DFT results

| crystal | space group | functional | result |
|---|---|---|---|
| FrSr2Nb3O10 | P4/mmm | HSE | calculated Eg^dir 3.34 eV; calculated electronic band gap Eg with SOC included 2.87 eV; calculated Eg^dir (with SOC) 3.31 eV |
| Sr3Pt4Ga7 | C2/m | r²SCAN | Sr 4d partial density of states at the Fermi level per eV per Sr atom 0.30; Pt 5d partial density of states at the Fermi level per eV per Pt atom 0.20; Ga 4s partial density of states at the Fermi level per eV per Ga atom 0.049; Ga 4p partial density of states at the Fermi level per eV per Ga atom 0.34 |
| Ba2Ni7F18 | P-1 | r²SCAN+U | saturation magnetization 0.070 T |
| LaVSe3 | Pnma | r²SCAN | zz component of the La electric-field-gradient tensor in its principal axis system -1.77 ×10²¹ V/m²; (Vxx − Vyy)/Vzz at the La site 0.27; magnitude of e²qQ/h at the La site 8.81 MHz; La NQR frequency ν_NQR (highest line) 1.87 MHz; zz component of the V electric-field-gradient tensor in its principal axis system 1.55 ×10²¹ V/m²; (Vxx − Vyy)/Vzz at the V site 0.83 |